Computed values

a 5-layer stack of MoS2 in AbA BcB CbC AcA CbC stacking (sites lettered from the bottom, anions in capitals) was studied in r²SCAN+rVV10, where its spacing between the facing atomic planes of layers 1 and 2 (from the bottom) equals 3.099 Å, its spacing between the facing atomic planes of layers 2 and 3 (from the bottom) equals 3.110 Å, its spacing between the facing atomic planes of layers 3 and 4 (from the bottom) equals 3.092 Å and its spacing between the facing atomic planes of layers 4 and 5 (from the bottom) equals 3.101 Å.

a 4-layer WS2 film with an AbA/BcB/AbA/BaB stacking sequence (sites lettered from the bottom, anions in capitals) was studied in rev-vdW-DF2 (remark: not checked against measurements), where its spacing between the facing atomic planes of layers 1 and 2 (from the bottom) equals 3.051 Å, its spacing between the facing atomic planes of layers 2 and 3 (from the bottom) equals 3.050 Å and its spacing between the facing atomic planes of layers 3 and 4 (from the bottom) equals 3.057 Å.

multilayer WSe2 (N = 4, layer sequence AbA CaC AcA CaC) (sites lettered from the bottom, anions in capitals) was studied in optB86b-vdW (remark: not checked against measurements), where its spacing between the facing atomic planes of layers 1 and 2 (from the bottom) equals 3.200 Å, its spacing between the facing atomic planes of layers 2 and 3 (from the bottom) equals 3.190 Å and its spacing between the facing atomic planes of layers 3 and 4 (from the bottom) equals 3.189 Å.

Within LDA, a 5-layer stack of BN in Ab Ca Ab Ba Ac stacking (sites lettered from the bottom, anions in capitals) (remark: not checked against measurements) is found to have a spacing between the facing atomic planes of layers 1 and 2 (from the bottom) of 3.224 Å, a spacing between the facing atomic planes of layers 2 and 3 (from the bottom) of 3.230 Å, a spacing between the facing atomic planes of layers 3 and 4 (from the bottom) of 3.254 Å and a spacing between the facing atomic planes of layers 4 and 5 (from the bottom) of 3.223 Å.

a 4-layer stack of H-MoTe2 in AbA BaB AbA BaB stacking (sites lettered from the bottom, anions in capitals) was studied in optB86b-vdW (remark: not checked against measurements), where its spacing between the facing atomic planes of layers 1 and 2 (from the bottom) equals 3.409 Å, its spacing between the facing atomic planes of layers 2 and 3 (from the bottom) equals 3.415 Å and its spacing between the facing atomic planes of layers 3 and 4 (from the bottom) equals 3.409 Å.